First-principles data

Crystal	Case	Theory	Remark	Change in band position relative to the Fermi level in cation plane 1 on introducing the defect [eV]	Change in band position relative to the Fermi level in cation plane 2 on introducing the defect [eV]	Change in band position relative to the Fermi level in cation plane 3 on introducing the defect [eV]	Change in band position relative to the Fermi level in cation plane 4 on introducing the defect [eV]	Change in band position relative to the Fermi level in cation plane 5 on introducing the defect [eV]	Change in band position relative to the Fermi level in cation plane 6 on introducing the defect [eV]
TiN/o-Hf0.5Zr0.5O2/TiN stack in short circuit ((001)-oriented Pca2_1 film, Ti-terminated (111) electrodes)	8 cation planes thick, ordered alloy, rock-salt TiN strained to fit the film, abrupt single-domain model, polarization counted from cubic fluorite, polarized from bottom to top, with one added H atom between cation planes 7 and 8 from the bottom, one per 79 Å², neutral cell, planes counted from the interface that the polarization points away from	r2SCAN+rVV10	not checked against measurements; the film became distorted at an interface	0.00	0.03	0.06	0.09	0.10	0.12
wurtzite Al0.67Sc0.33N(0001) thin-film capacitor with its top and bottom Pt(111) electrodes shorted together	8 cation planes thick, ordered alloy with zigzag chains of the rarer cation, fcc Pt strained to fit the film, abrupt single-domain model, polarized from bottom to top, with one N vacancy in the layer of cation plane 3 from the bottom, one per 55 Å², neutral cell, planes counted from the interface that the polarization points away from	r2SCAN+rVV10	not checked against measurements	-0.25	-0.46	-0.76	-0.48	-0.37	-0.27
a shorted capacitor of polar (Pca21) Hf0.5Zr0.5O2 (001) between ZrN(001) electrodes	8 cation planes thick, ordered alloy, rock-salt ZrN strained to fit the film, abrupt single-domain model, polarization counted from cubic fluorite, polarized from bottom to top, with one O moved from the film's outermost layer into the electrode at the bottom interface, one per 53 Å², neutral cell, planes counted from the interface that the polarization points away from	r2SCAN+rVV10	not checked against measurements; the defect may be spread over several sites	0.12	-0.34	-0.41	-0.28	-0.22	-0.16
wurtzite AlN(0001) capacitor with shorted CoAl(110) electrodes	8 cation planes thick, CsCl-type CoAl strained to fit the film, abrupt single-domain model, polarized from bottom to top, with one N vacancy in the outermost layer at the top interface, one per 42 Å², neutral cell, planes counted from the interface that the polarization points away from	r2SCAN+rVV10	not checked against measurements	0.10	0.09	0.04	-0.01	-0.06	-0.11
W/o-HfO2/W stack in short circuit ((001)-oriented Pca2_1 film, (110)-oriented metal)	8 cation planes thick, bcc W strained to fit the film, abrupt single-domain model, polarization counted from cubic fluorite, polarized from bottom to top, with one O moved from the film's outermost layer into the electrode at the top interface, one per 79 Å², neutral cell, planes counted from the interface that the polarization points away from	r2SCAN+rVV10	not checked against measurements	-0.03	-0.06	-0.08	-0.10	-0.11	-0.12